DFT-r2SCAN run on NiAsTe in No. 31 finished: mean Bader charge (Ni) = 0.11 e, mean Bader charge (As) = -0.10 e, mean Bader charge (Te) = 0.00 e
r2SCAN+rVV10 run on Bi2BaF12 in No. 1 finished: mean Bader charge (Ba) = 1.79 e, mean Bader charge (Bi) = 3.01 e, mean Bader charge (F) = -0.65 e
r2SCAN+U run on CuBiTeO6 in No. 13 finished: mean Bader charge (Bi) = 2.33 e, mean Bader charge (Cu) = 1.26 e, mean Bader charge (Te) = 3.37 e, mean Bader charge (O) = -1.16 e
r2SCAN+rVV10 run on alpha-tetraphosphorus trisulfide diiodide finished: mean Bader charge (P) = 0.52 e, mean Bader charge (S) = -0.60 e, mean Bader charge (I) = -0.14 e
DFT-r2SCAN run on Zn5Au7Ca in No. 44 finished: mean Bader charge (Ca) = 1.47 e, mean Bader charge (Au) = -0.54 e, mean Bader charge (Zn) = 0.47 e
r2SCAN+rVV10 run on BiCa2Sb in No. 160 finished: mean Bader charge (Ca) = 1.39 e, mean Bader charge (Bi) = -1.26 e, mean Bader charge (Sb) = -1.51 e
DFT-r2SCAN run on ZnSbAsO6 in No. 163 finished: mean Bader charge (Zn) = 1.46 e, mean Bader charge (Sb) = 3.07 e, mean Bader charge (As) = 2.86 e, mean Bader charge (O) = -1.23 e
DFT-r2SCAN run on CuHf2F11 in C2/c finished: mean Bader charge (Cu) = 1.83 e, mean Bader charge (Hf) = 2.94 e, mean Bader charge (F) = -0.70 e
r2SCAN+rVV10 run on InCl2 in Pnna finished: mean Bader charge (In) = 1.26 e, mean Bader charge (Cl) = -0.63 e
r2SCAN+rVV10 run on C3H5F6FeN4O3P in No. 2 finished: mean Bader charge (F) = -0.83 e
DFT-r2SCAN run on RuCo3Sc2 in No. 194 finished: mean Bader charge (Sc) = 1.51 e, mean Bader charge (Co) = -0.58 e, mean Bader charge (Ru) = -1.27 e
DFT-r2SCAN run on In3Ni in No. 63 finished: mean Bader charge (Ni) = -0.56 e, mean Bader charge (In) = 0.19 e
DFT-r2SCAN run on Mo3TaB2C2 in No. 38 finished: mean Bader charge (Ta) = 1.91 e, mean Bader charge (Mo) = 1.00 e, mean Bader charge (B) = -0.76 e, mean Bader charge (C) = -1.70 e
r2SCAN+rVV10 run on Pa2PI2 in P-3m1 finished: mean Bader charge (Pa) = 1.60 e, mean Bader charge (P) = -1.99 e, mean Bader charge (I) = -0.61 e
r2SCAN+rVV10 run on CaLa2YSb4 in P2/m finished: mean Bader charge (Ca) = 1.40 e, mean Bader charge (La) = 1.58 e, mean Bader charge (Y) = 1.75 e, mean Bader charge (Sb) = -1.58 e
DFT-r2SCAN run on Ni3Mn2Ge in No. 166 finished: mean Bader charge (Mn) = 0.74 e, mean Bader charge (Ni) = -0.43 e, mean Bader charge (Ge) = -0.20 e
DFT-r2SCAN run on TiLi11P5 in No. 8 finished: mean Bader charge (Li) = 0.86 e, mean Bader charge (Ti) = 1.57 e, mean Bader charge (P) = -2.21 e
DFT-r2SCAN run on Ga3Pt5Ba in No. 63 finished: mean Bader charge (Ba) = 1.37 e, mean Bader charge (Pt) = -0.69 e, mean Bader charge (Ga) = 0.70 e
r2SCAN+U run on PaFeCsO5 in No. 15 finished: mean Bader charge (Cs) = 0.86 e, mean Bader charge (Fe) = 1.88 e, mean Bader charge (Pa) = 3.00 e, mean Bader charge (O) = -1.15 e
DFT-r2SCAN run on Hf3Ti2As3 in P63/mcm finished: mean Bader charge (Hf) = 1.17 e, mean Bader charge (Ti) = 1.02 e, mean Bader charge (As) = -1.85 e
DFT-r2SCAN run on Sc2Th in No. 166 finished: mean Bader charge (Th) = -1.38 e, mean Bader charge (Sc) = 0.69 e
DFT-r2SCAN run on SrAu4 in I4/mmm finished: mean Bader charge (Sr) = 1.48 e, mean Bader charge (Au) = -0.37 e
DFT-r2SCAN run on Al2ZrSc in No. 47 finished: mean Bader charge (Sc) = 1.25 e, mean Bader charge (Zr) = 0.73 e, mean Bader charge (Al) = -0.99 e
DFT-r2SCAN run on CsY(SeO4)2 in P-3 finished: mean Bader charge (Cs) = 0.92 e, mean Bader charge (Y) = 2.37 e, mean Bader charge (Se) = 3.03 e, mean Bader charge (O) = -1.17 e
r2SCAN+rVV10 run on Ta2MnSe5 in No. 63 finished: mean Bader charge (Mn) = 0.92 e, mean Bader charge (Ta) = 1.69 e, mean Bader charge (Se) = -0.86 e
DFT-r2SCAN run on Pd5La2Ge2 in No. 123 finished: mean Bader charge (La) = 1.58 e, mean Bader charge (Pd) = -0.57 e, mean Bader charge (Ge) = -0.15 e
DFT-r2SCAN run on Au2AgMn in No. 119 finished: mean Bader charge (Mn) = 1.01 e, mean Bader charge (Ag) = 0.04 e, mean Bader charge (Au) = -0.52 e
DFT-r2SCAN run on Ga5Zn2Sc4 in No. 10 finished: mean Bader charge (Sc) = 1.43 e, mean Bader charge (Zn) = -0.81 e, mean Bader charge (Ga) = -0.82 e
DFT-r2SCAN run on NbLiK2O4 in No. 14 finished: mean Bader charge (K) = 0.84 e, mean Bader charge (Li) = 0.90 e, mean Bader charge (Nb) = 2.63 e, mean Bader charge (O) = -1.30 e
DFT-r2SCAN run on Co7Mn2Y3 in No. 166 finished: mean Bader charge (Y) = 1.53 e, mean Bader charge (Mn) = 0.10 e, mean Bader charge (Co) = -0.68 e
DFT-r2SCAN run on SrAg3In9 in C2/m finished: mean Bader charge (Sr) = 1.38 e, mean Bader charge (Ag) = -0.34 e, mean Bader charge (In) = -0.04 e
DFT-r2SCAN run on InMgSm in No. 189 finished: mean Bader charge (Sm) = 1.31 e, mean Bader charge (Mg) = 1.32 e, mean Bader charge (In) = -2.63 e